First-principles data

KAgCdS2 [P2/c, No. 13] by PET-MAD-S 1.6+D3(BJ) (machine-learned potential) => B_0 23 GPa
ZrNiCuSi2 [I-4m2, No. 119] by HSE06 hybrid DFT => B_0 169 GPa
La2LiZnSi2 [P-6m2, No. 187] by DFT (PBEsol) => B_0 70 GPa
Pb3MgSe4 [R-3m, No. 166] by PET-MAD-S 1.6 (machine-learned potential) => B_0 51 GPa
BaEu3Zn2 [P4mm, No. 99] by r2SCAN meta-GGA => B_0 19 GPa
TaVNbRu [Imma] by DFT (PBEsol) => B_0 233 GPa
Pb2SnS2Te [P-3m1, No. 164] by PET-OMAD-S (machine-learned potential) => B_0 51 GPa
Cs2PuBrCl5 [Cm] by PET-OMat-S (machine-learned potential) => B_0 9 GPa